Calculated properties

With r2SCAN+U, we obtain for the (001) surface of SrAg2MnV2O8 (space group C2/c) (ending in half a plane of SrO2 over V) an E_surf of 0.71 J/m².
With r2SCAN+rVV10, we obtain for Nb2CSe2 (space group P-3m1, no. 164) a ΔHf of -0.92 eV atom⁻¹.
With r2SCAN+U, we obtain for schafarzikite-type MnSb2O4(100) surface (outermost layer SbO2, subsurface Sb) an E_surf of 0.42 J/m².
Calculations on a random alloy of Gd0.75Y0.25VO3 (space group Pnma) with r2SCAN+U yield an average volume per atom of 11.5 Å³/atom.
Calculations on ordered Sn0.5Ge0.5Te (space group R3m, no. 160) with r2SCAN+rVV10 yield a Fermi-level DOS including spin-orbit effects of 0.014 per eV per atom.
With r²SCAN, we obtain for a (11-20) slab of lanthanum iron aluminum germanide La3FeAl3Ge2 (space group P-62m, no. 189) (outermost layer Al, subsurface 2 La and, on the other side, outermost layer 2 Al, subsurface FeGe2) a mean surface excess energy per unit area of 1.08 J/m² and a tensile surface stress averaged over both faces and all in-plane directions of 0.5 N/m.
With r2SCAN+rVV10 with HSE06 band edges, we obtain for arsenic on the indium site (AsIn) in wurtzite indium arsenide (remark: further charges may be stable) a (2+/+) defect level above the top of the valence band of 0.13 eV and a (2+/+) defect level below the bottom of the conduction band of 0.34 eV.
Calculations on the ytterbium cobalt carbide YbCoC2 (space group Amm2, no. 38) with r²SCAN yield a Fermi-level DOS including spin-orbit effects of 0.57 per eV per atom.